Calculated properties

1. bare Pt(111) slab, one impact of a neutral 14.3 eV Xe atom, θ_i = 45° from the normal, impact parameters b_1 = 1.31 Å and b_2 = 1.61 Å (both top-layer Pt), T_s = 0 K: r2SCAN molecular dynamics (remark: not checked against measurements; one trajectory, not a mean) number of the slab's bonds left broken 0.00
2. rearranged form of amorphous SiO2 with F, one impact of a neutral 25 eV Ar atom, incident along the normal, on a line that passes 0.56 Å from F 1.4 Å below the top and 0.92 Å from Si 2.3 Å below the top, slab at 0 K: r2SCAN molecular dynamics (remark: not checked against measurements; one trajectory, not a mean; a learned potential made the glass) number of the slab's bonds left broken (between the atoms that remain, after relaxing) 1, number of new bonds in the slab (between the atoms that remain, after relaxing) 2
3. monoclinic HfO2(-111) after fluorination to a coverage of 18.3 F/nm², one impact of a neutral 25 eV H atom, incident along the normal, on a line that passes 1.14 Å from F 1.0 Å above the top and 1.30 Å from Hf 0.5 Å below the top, slab at 0 K: r2SCAN molecular dynamics (remark: not checked against measurements; the slab is thin for this impact; one trajectory, not a mean) number of the slab's bonds left broken 0.00